## C5H3CuN5O2 (space group C2/c)
r2SCAN+rVV10 results
per-atom electron population of the occupied Cu(3d) states: 9.3
occupied Cu 3d band center relative to the valence band maximum: -2.53 eV
per-atom electron population of the occupied C(2p) states: 2.2
occupied C 2p band center relative to the valence band maximum: -6.46 eV
per-atom electron population of the occupied O(2p) states: 4.7
occupied O 2p band center relative to the valence band maximum: -4.13 eV

## ordered RuTe₀.₅Se₁.₅ (space group Pm, no. 6)
r2SCAN+rVV10 results
per-atom electron population of the occupied Se(4p) states: 4.2
occupied Se 4p band center relative to the Fermi level: -4.39 eV

## Nb₂Ru₅GaSi₂ (space group P4/mbm, no. 127)
r²SCAN results
per-atom electron population of the occupied Ga(4p) states: 2.2
occupied Ga 4p band center relative to the Fermi level: -3.69 eV
per-atom electron population of the occupied Si(3p) states: 2.6
occupied Si 3p band center relative to the Fermi level: -5.01 eV

## CoNi₁₂Rh₃ (space group P4/mmm, no. 123)
r²SCAN results
per-atom electron population of the occupied Co(3d) states: 7.7
occupied Co 3d band center relative to the Fermi level: -3.07 eV
per-atom electron population of the occupied Ni(3d) states: 8.7
occupied Ni 3d band center relative to the Fermi level: -2.42 eV
per-atom electron population of the occupied Rh(4d) states: 8.4
occupied Rh 4d band center relative to the Fermi level: -3.06 eV

## ScSn₂ (space group Cmmm, no. 65)
r²SCAN results
per-atom electron population of the occupied Sc(3d) states: 1.9
occupied Sc 3d band center relative to the Fermi level: -1.76 eV
per-atom electron population of the occupied Sn(5s) states: 1.5
occupied Sn 5s band center relative to the Fermi level: -7.32 eV
per-atom electron population of the occupied Sn(5p) states: 2.8
occupied Sn 5p band center relative to the Fermi level: -3.05 eV

## Ti₆Os₇Al₁₆ (space group Fm3̄m, no. 225)
r²SCAN results
per-atom electron population of the occupied Ti(3d) states: 2.9
occupied Ti 3d band center relative to the Fermi level: -1.63 eV
per-atom electron population of the occupied Os(5d) states: 7.4
occupied Os 5d band center relative to the Fermi level: -2.83 eV
per-atom electron population of the occupied Al(3p) states: 2.2
occupied Al 3p band center relative to the Fermi level: -3.88 eV

## Pb₂SnCl₈ (space group C2/m, no. 12)
r2SCAN+rVV10 results
per-atom electron population of the occupied Pb(6s) states: 2.0
occupied Pb 6s band center relative to the valence band maximum: -5.72 eV
per-atom electron population of the occupied Pb(6p) states: 1.2
per-atom electron population of the occupied Sn(5s) states: 1.1
occupied Sn 5s band center relative to the valence band maximum: -8.13 eV
per-atom electron population of the occupied Sn(5p) states: 1.7

## Tl₂CdUBr₈ (space group P2/m, no. 10)
r2SCAN+U results
per-atom electron population of the occupied Tl(6s) states: 2.0
occupied Tl 6s band center relative to the valence band maximum: -3.56 eV
per-atom electron population of the occupied Tl(6p) states: 0.8
per-atom electron population of the occupied Cd(4d) states: 10
occupied Cd 4d band center relative to the valence band maximum: -7.62 eV
per-atom electron population of the occupied U(6d) states: 2.2

## K₃Ag₂PbCl₉ (space group P3̄m1, no. 164)
r2SCAN+rVV10 results
per-atom electron population of the occupied Pb(6p) states: 1.5
per-atom electron population of the occupied Cl(3p) states: 5.6
occupied Cl 3p band center relative to the Fermi level: -2.68 eV

## Y4Zn2In5 (space group P2/m)
r²SCAN results
per-atom electron population of the occupied In(5p) states: 2.2
occupied In 5p band center relative to the Fermi level: -2.34 eV

## Hf₄C₂SbTe (space group P6̄m2, no. 187)
r²SCAN results
per-atom electron population of the occupied Hf(5d) states: 3.0
per-atom electron population of the occupied C(2p) states: 3.4
occupied C 2p band center relative to the Fermi level: -3.73 eV
per-atom electron population of the occupied Sb(5s) states: 1.5
occupied Sb 5s band center relative to the Fermi level: -9.90 eV
per-atom electron population of the occupied Sb(5p) states: 3.6

## La₂P₄O₁₃ (space group C222₁, no. 20)
r²SCAN results
per-atom electron population of the occupied La(5d) states: 1.0
occupied La 5d band center relative to the valence band maximum: -3.13 eV
per-atom electron population of the occupied La(4f) states: 0.2
occupied La 4f band center relative to the valence band maximum: -2.03 eV
per-atom electron population of the occupied P(3p) states: 1.1
occupied P 3p band center relative to the valence band maximum: -5.17 eV